Simulation summary

Task: estimate the PET-MAD-S 1.6+D3(BJ) (machine-learned potential) result for AgSnInSe3 (Cmcm).
Answer: bulk modulus K 39 GPa